According to PBEsol+SOC, orthorhombic MoCo$_5$RhGa (space group #47) (remark: doubtful: it includes the strain energy of another functional's geometry) has an energy of mixing from MoRh6Ga and MoCo6Ga in the P4/mmm structure of 40.60 meV/atom.
At the LDA level, orthorhombic MoCoRh$_5$Ga (space group #47) (remark: doubtful: it includes the strain energy of another functional's geometry) shows an energy of mixing from MoRh6Ga and MoCo6Ga in the P4/mmm structure of 12.12 meV/atom.